the product complex of the gas-phase ligand exchange Rh(C2H4)2Cp + AlH3 → RhH(C2H4)2 + AlH2Cp (S = 0) was studied in PW6B95-D3(BJ)//ωB97X-D3(BJ) (remark: not checked against measurements), where its enthalpy at 298 K relative to the separated reactants equals -80.3 kJ/mol. Within PBE0-D3(BJ)//ωB97X-D3(BJ), dissociative electron attachment to gas-phase SnBr3 yielding Br⁻ and SnBr2 (remark: not checked against measurements) is found to have a thermochemical threshold energy at 0 K of -1.72 eV.